When Au2AgSn4 [R-3m] is calculated with HSE06, the density of states within about 0.4 eV of the Fermi level is 0.348 states/eV per atom.

When Ba2CaSr [F-43m] is calculated with vdW-DF3-opt2, the density of states within about 0.4 eV of the Fermi level is 1.471 states/eV per atom.

We ran PBEsol on Au substituting for Cu in Ir4Cu3O12 [Im-3] (1 in 6) and found that its density of states within about 0.4 eV of the Fermi level is 0.727 states/eV per atom.

When a K-on-Ba substitution in Au4Ba2Ga3Sb [C222] (substitution level 1/6) is calculated with vdW-DF-cx, the density of states within about 0.4 eV of the Fermi level is 0.443 states/eV per atom.

When a neutral vacant Au site in AuCo2V2 [P4/mbm] (30 atoms per supercell) is calculated with HSEsol, the density of states within about 0.4 eV of the Fermi level is 0.566 states/eV per atom.

We ran LDA+SOC on an Ag-on-Rh substitution in PtRh2Sc [P4/mmm] (25% Ag doping) and found that its density of states within about 0.4 eV of the Fermi level is 0.835 states/eV per atom.

When a Zn-on-Al substitution (site 2 of 8) in Al12NbZr3 [P4mm] (substitution level 1/24) is calculated with HSE06, the density of states within about 0.4 eV of the Fermi level is 0.231 states/eV per atom.

We ran LDA on Sc6ZrSe8 [I4/mmm] and found that its density of states within about 0.4 eV of the Fermi level is 0.590 states/eV per atom.

We ran PBEsol on CuLaMg4 [P-62m] and found that its density of states within about 0.4 eV of the Fermi level is 0.654 states/eV per atom.

When Pb substituting for Ge in TiIrGe [P-62c] (1 in 12) is calculated with r2SCAN+SOC (remark: doubtful: the average over energy may be far from the value at the Fermi level itself, and can even change the other way), the density of states within about 0.4 eV of the Fermi level is 0.359 states/eV per atom.

We ran LDA on BNi2 [Pnma] and found that its density of states within about 0.4 eV of the Fermi level is 0.584 states/eV per atom.

We ran optB88-vdW on La3Pd5Si [C2/m] and found that its density of states within about 0.4 eV of the Fermi level is 0.526 states/eV per atom.

We ran PBEsol on neutral Pd on the Ti site in PdSi2Ti2 [P4/mbm] (30 atoms per supercell) (remark: doubtful: the average over energy may be far from the value at the Fermi level itself, and can even change the other way) and found that its density of states within about 0.4 eV of the Fermi level is 0.604 states/eV per atom.

We ran HSE03 on a neutral vacant W site in Si6V2W [C222] (36 atoms per supercell) and found that its density of states within about 0.4 eV of the Fermi level is 0.324 states/eV per atom.

When GeMnTa [P-62m] is calculated with BLYP, the density of states within about 0.4 eV of the Fermi level is 0.701 states/eV per atom, the spin polarisation near the Fermi level is 12.76 % and the largest spin moment on one atom is 0.732 μB.

We ran rMS-RPBEl on a neutral vacant Pt site (5-fold site) in AuBa2Ga4Pt3 [P-4m2] (30 atoms per supercell) and found that its density of states within about 0.4 eV of the Fermi level is 0.517 states/eV per atom.

We ran OFR2 on a neutral C vacancy (next to 1 Hf and 5 Ti) in HfTiC2 [P4/nmm] (32-atom cell) and found that its density of states within about 0.4 eV of the Fermi level is 0.218 states/eV per atom.

We ran rev-vdW-DF2 on Ag8Ga4Sr [C2/m] and found that its density of states within about 0.4 eV of the Fermi level is 0.310 states/eV per atom.

When Mg5Zn [R32] is calculated with r2SCAN (remark: doubtful), the density of states within about 0.4 eV of the Fermi level is 0.304 states/eV per atom.

When GeSSe3Zr [P1] is calculated with LDA, the density of states within about 0.4 eV of the Fermi level is 0.208 states/eV per atom.

We ran PBEsol on an Ag-on-Pd substitution (next to 6 Pd, 1 Pt and 5 Sb) in Pd3PtSb [C2/m] (substitution level 1/18) and found that its density of states within about 0.4 eV of the Fermi level is 0.653 states/eV per atom.

We ran r2SCAN on neutral Pt on the Zr site in MgPt2Zr2 [P4/mbm] (30 atoms per supercell) and found that its density of states within about 0.4 eV of the Fermi level is 0.625 states/eV per atom.

When a neutral Ca vacancy (site 2 of 2) in Ca2Au2PSb [P3m1] (24-atom cell) is calculated with HSE06 (remark: doubtful), the density of states within about 0.4 eV of the Fermi level is 0.203 states/eV per atom.

When NiO3Sr [Pnma] is calculated with r2SCAN, the density of states within about 0.4 eV of the Fermi level is 0.915 states/eV per atom.